r2SCAN on HSE06 geometries gives Y on Hf's site in HfO2 [Pca21] (charge +1, spin 1, about C1 symmetry, nucleus: O with 3 Hf at 2.07 to 2.18 Å, 6.69 Å from the atom with the most spin) (remark: a lower, rearranged state exists; the defect's images may have set the spin's place; the electron may be partly the host's own; in a test radical the isotropic part was over 25% off the all-electron value) a ¹⁷O hyperfine coupling (A_xx + A_yy + A_zz)/3 of -4.87 MHz and a ¹⁷O dipolar hyperfine coupling T (A∥ = a_iso + 2T) of -4.84 MHz.
HSE06 (partly with r2SCAN force constants) + T-matrix gives an Au dopant on a Ga site (Au_Ga) in monoclinic Ga2O3 (octahedral Ga site, +2 charge state) (remark: not checked against measurements; the defect's scattering is probably a little low; a charged defect's resonance can depend on the cell's size) a ν_res, lowest resonant scattering frequency of phonons, sharp or broad, from phase shifts of 6.2 THz.
r²SCAN predicts that interstitial H (charge -1) in amorphous oxide with a metal composition of In:Ga:Zn = 2:1:1 (remark: not checked against measurements; a learned potential made the glass; with the core hole its sign may differ; some sites aren't minima in HSE06; some sites include a lasting rearrangement of the glass; most sites probably have a lower form) has a 1σ scatter in the initial-state O 1s XPS binding-energy shift among 32 sites, each averaged over the O within 4 Å of the defect, relative to the same atoms without it of 0.08 eV.
HSE gives a Sn dopant on a Mg site (Sn_Mg) in MgO [Fm-3m] (charge +1, spin 1/2, about Oh symmetry, nucleus: O with 5 Mg at 2.07 to 2.16 Å and 1 Sn at 2.18 Å, 2.18 Å from the atom with the most spin, mean of 6 alike) (remark: this charge is never the stable one) a ¹⁷O hyperfine coupling (A_xx + A_yy + A_zz)/3 of -118 MHz, a ¹⁷O dipolar hyperfine coupling T (A∥ = a_iso + 2T) of -14.3 MHz, a ¹⁷O quadrupole coupling constant of -1.63 MHz, an EFG asymmetry parameter η of 0.00, a site spin magnetisation (Voronoi-cell integration) of 0.092 electrons and a spin-up minus spin-down s occupation in the atom's PAW sphere of 0.013 electrons.
HSE06 on r2SCAN geometries predicts that an In atom (neighbours O at 2.07, 2.09, 2.14 and 2.27 Å; H at 1.98 Å; nearest metal Zn at 3.17 Å; 1.98 Å from the defect) at an O vacancy with one H 2.6 Å away (charge -1; as H on metal; the missing O was bonded to 2 In and 1 Zn; the metals nearest to the vacant site are In at 1.5 Å, In at 1.9 Å, Zn at 3.3 Å, Zn at 3.4 Å and Zn at 3.5 Å) in reduced-density amorphous InGaZnO4 (ρ = 5.53 g cm⁻³) (remark: such values missed their lab check, which had only other elements; a learned potential made the glass; the structure isn't a minimum in HSE06; metals trap two of the electrons, and in HSE06 such forms are almost never as stable as charge +1) has a C_Q (e²qQ/h) of ¹¹⁵In of -263 MHz and an EFG asymmetry parameter η of 0.41.
r2SCAN on HSE06 geometries predicts that a Zn dopant on an Al site neighboring a Ga dopant on an Al site (Zn_Al–Ga_Al) in alpha-Al2O3 (charge 0, spin 1/2, about C1 symmetry, nucleus: O with 3 Al at 1.84 to 1.92 Å and 1 Zn at 2.16 Å, 2.66 Å from the atom with the most spin) (remark: HSE06, which gave the structure, may spread the hole too far) has a ¹⁷O quadrupole coupling constant of 2.59 MHz and a site spin magnetisation (Voronoi-cell integration) of 0.039 electrons.
RPBE on r2SCAN geometries gives one impact of a neutral 25 eV He atom on Si(100)-(2×1):H with one H per dimer Si atom (θ = 0°, impact point 0.1 Å from the uppermost Si atom, impact parameter 0.58 Å to an H at +1.4 Å and 0.10 Å to an Si at 0 Å relative to the top, T_s = 0 K) (remark: not checked against measurements; a longer run might end differently; one trajectory, not a mean) a ΔE from the pre-impact slab and free projectile to the relaxed slab and everything that left it, at rest of 3.42 eV.
DD-r2SCAN gives a C dopant on a Si site neighboring an Al dopant on a Si site (C_Si–Al_Si) in α-quartz SiO2 [P3221] (net magnetization 1 μB (q = 0), 0 μB (q = -1)) an offset ΔQ of the potential energy curve minima for charge states 0 and -1 of 6.15 amu^½ Å and a largest atom displacement on changing charge state, 0/-1 of 0.70 Å.
B3LYP-D4/C-PCM gives the first transition state in the aqueous oxidation of the Ge-Si bond of GeH2(SiH3)-SiH3 (a cluster model of SiGe) by H2O2 (6 further explicit waters, etchant at 1 mol/L, multistep oxidation; at this point: Si-O forms) a d(Ge–Si) for the bond to the leaving group of 2.393 Å and a magnitude of the imaginary vibrational frequency of 52 cm-1.
LC-ωPBE-D3(BJ)/SMD//B3LYP-D4 predicts that the Ge–N bond-breaking step in wet etching of surface-oxidized germanium nitride by aqueous H2O2 (GeF3-NH2 cluster, no O–O scission) (associative pathway, 3 additional explicit waters, etchant concentration 1 mol/L) (remark: this method missed its lab check; the change with temperature is unreliable) has a log10(k_Eyring/s⁻¹) per bond at 80 °C with 1 mol/L etchant of -0.2.
HISS predicts that a N dopant on an O site (N_O) in ordered Hf0.5Zr0.5O2 [Pc] (before capture: O site, 2 Hf + 2 Zr at d̄ = 2.19 Å, after capturing an electron: O site, 2 Hf + 2 Zr at d̄ = 2.19 Å, M = 0 μB (q = +5), 1 μB (q = +4), metastable at q = +4) (remark: it has rearranged away from the named sites; one charge is never the lowest (negative U); an unsure charge correction; a lower structure may be missing; such values missed their lab check) has a ΔE_rel at q = +5, initial geometry q = +4 of 1.48 eV, a Huang-Rhys parameter for charge state +5, from the relaxed geometry of charge state +4 of 62, an effective phonon energy ħΩ in charge state +5, along the +5/+4 configuration coordinate of 20 meV, a ΔE_rel at q = +4, initial geometry q = +5 of 1.37 eV, a Huang-Rhys parameter for charge state +4, from the relaxed geometry of charge state +5 of 54 and an effective phonon energy ħΩ in charge state +4, along the +5/+4 configuration coordinate of 21 meV.
rev-vdW-DF2 gives CH3 on the Si-terminated CoSi2(111) surface bearing 0.7 1,4-diisopropyl-1,4-diazabutadiene ligands per nm² (1.49 nm² cell, iPr-dad: 1,4-diisopropyl-1,4-diazabutadiene) (remark: this method missed its lab check on clean surfaces; the clean surface's cell may differ in width) an adsorption energy relative to that on the clean surface (positive = destabilized) of -0.01 eV.